[DFT (r2SCAN)] UCo2Ge2 [I4/mmm]: modulus of the germanium nuclear quadrupole coupling e²Qq/h = 39.5 MHz, position of the highest-frequency peak in the germanium NQR spectrum = 6.58 MHz